Computed values

When AgSnF6 (space group P-1) (+3% biaxial strain in the (001) plane) is calculated with DFT (LDA), the average DOS within approximately ±0.2 eV of the Fermi level is 0.654 states/eV per atom, the strain energy Es is 1.039 meV/atom and the mean in-plane stress σ∥ (positive = tensile) is 0.788 GPa.